monoclinic Cu2CdGeSeS3 in #8; r2SCAN; formation enthalpy -0.49 eV per atom